DFT results

According to r²SCAN+U, ilmenite-type MnSnO3 [R-3] (at 600 K) has a cubic anharmonic force as a percentage of the harmonic force at classical thermal displacements of 21, a percent 4-phonon contribution to τ⁻¹ of heat-carrying phonons of 14 and a percentage of κ$_{lat}$ carried by phonon coherences of 12.
At the DFT-r2SCAN level, jarlite-type Al$_{6}$Sr$_{7}$Na$_{2}$F$_{34}$ shows an optical dielectric constant of 2.08, a refraction index of 1.44, a n$_{max}$ − n$_{min}$ of 0.008, a reflectance R (hν < E$_{g}$) of 0.033, an α$_{el}$ of 38.9 Å³ per formula unit and a wavenumber of the highest-lying longitudinal polar phonon of 715 cm-1.